{"formula": "ScTaFe2(110) surface", "sg": "Fm-3m", "xc": "r²SCAN", "workfunction [eV]": 4.08}
{"formula": "Ba6Sr4La2Cu3O6N6", "sg": "Immm", "xc": "GGA-PBEsol", "net spin moment [μB/atom]": 0.00}
{"formula": "Y2Zr5O12S", "sg": "P21/m", "xc": "r2SCAN+rVV10", "cell volume per atom [Å³ per atom]": 12.4}
{"formula": "Tl3InZr2O10(013) surface", "sg": "P21/m", "case": "against: water", "xc": "band alignment (HSE06, as a correction to r2SCAN)", "remark": "about 0.4 eV more on a face of like energy", "CBM energy above the H⁺/H₂ level at pH 7 (HSE06) [eV]": -1.84, "limiting driving force for water splitting at pH 7 (HSE06) [eV]": -1.84}
{"formula": "TaMo5HTe8", "sg": "P31", "xc": "r²SCAN", "ΔE_f [eV per atom]": -0.31}
{"formula": "Rh4In3Bi", "sg": "Im-3m", "xc": "r2SCAN+rVV10", "cell volume per atom [Å³ per atom]": 17.1}
{"formula": "Er2TiTa2Si4", "sg": "Pnma", "xc": "r²SCAN", "shear elastic modulus [GPa]": 100, "Young's modulus E [GPa]": 244}
{"formula": "Ge2NbMo2Te5", "sg": "I-42m", "xc": "r2SCAN+rVV10", "ρ_calc [g/cc]": 8.22, "energy above the convex hull of competing phases [meV per atom]": 127, "E_coh [eV per atom]": 4.17}